| Crystal | Case | Method | Remark | Harmonic wavenumber of the highest localised defect vibration (host immobilised) [cm-1] | Bader charge q_Bader of that F [e] |
|---|---|---|---|---|---|
| a-InGaZnO4 with interstitial F | q = -1, fluoride, d(F–Ga) = 1.91 Å, d(F–Zn) = 2.09 Å | r2SCAN | a learned potential made the glass | 426 | -0.80 |
| substitutional F at the O site in a-InGaZnO with In:Ga:Zn = 1:2:1 | charge -1, as a fluoride ion, with two electrons trapped near it, with F bonded to Zn at 2.06 Å, Zn at 2.18 Å, In at 2.37 Å | r2SCAN | a learned potential made the glass; the ion has left its site, so it's more like an interstitial near a neutral vacancy | 318 | -0.81 |
| substitutional F at the O site in a-InGaZnO with In:Ga:Zn = 2:3:1 | q = +1, fluoride, d(F–Ga) = 2.06 Å, d(F–In) = 2.18 Å | r2SCAN | a learned potential made the glass | 382 | -0.81 |
| fluorine substituting for oxygen in amorphous gallium zinc oxide with Ga:Zn = 1:1 | charge -1, as a fluoride ion, with two electrons trapped near it, with F bonded to Ga at 2.03 Å, Zn at 2.12 Å, Zn at 2.19 Å, Zn at 2.41 Å | r2SCAN | a learned potential made the glass; in a larger cell the conduction band may take its electrons | 325 | -0.81 |